First-principles data

compound  space group  method  remark  formation energy [eV per atom]  lab value
Ag2InGe  Fm-3m  PET-OMat-S (machine-learned potential)  -  0.14  -
MgPb3V2O9  Cm  PBE+U  -  -2.16  -
Be3La2P4  P-6m2  r2SCAN+D3(BJ)  -  -0.78  -
W2S3Se  P3m1, #156  r²SCAN  doubtful: it includes the strain energy of another functional's geometry  -0.80  -
Ti2NF2Cl  Pmmm, #47  SevenNet-0 (machine-learned potential)  -  -2.31  -
AgCu4NiSn2  Amm2  PBE  doubtful: it includes the strain energy of another functional's geometry  0.04  -
MoTa2HfC4  Pmm2, #25  PET-OMAD-S (machine-learned potential)  -  -0.59  -
Sc4GeAlC2  P-6m2  PBE  -  -0.58  -
GaCu7  P2/m, #10  PBEsol  doubtful: it includes the strain energy of another functional's geometry  -0.02  -
ZnPbS2  P-4m2, #115  PET-OMat-S (machine-learned potential)  -  -0.50  -
Cd3S2Se  P3m1  MACE-MPA-0 (machine-learned potential)  -  -0.64  -
FeNa4F7  F-43m, #216  PBE+U  -  -2.79  -
Al4As3Sb  Pmm2  PBEsol  -  -0.34  -
SnSi7C4Ge4  P3m1, #156  LAK  doubtful: it includes the strain energy of another functional's geometry  0.36  -
Cd2Hg2S3Se  P3m1, #156  PBEsol  -  -0.39  -
CdAg2Ni2Ge  P-6m2, #187  PET-OMat-S (machine-learned potential)  -  0.06  -
PbGe2S3  P-3m1  r²SCAN  -  -0.31  -
InGa3N3As  P3m1  AM05  -  -0.21  -
Ca4MnV3O13  R3m  PBE+U  -  -2.67  -
Ti3YLa2O9  P-3m1, #164  vdW-DF-C09  doubtful: it includes the strain energy of another functional's geometry  -3.47  -
η-AuSn4  Ccce  r²SCAN  doubtful: it includes the strain energy of another functional's geometry  0.02  AuSn4 (η, PtSn4 type, Aea2): formation enthalpy = -39.5 kJ/mol
CrDyTeO6  P-31c, #163  PBE+U  -  -2.55  -
In3B5N8  P3m1, #156  PBE+D3(BJ)  -  0.19  -
Ti2ZrHfSi4  Pmmm, #47  rSCAN  doubtful: it includes the strain energy of another functional's geometry  -0.49  -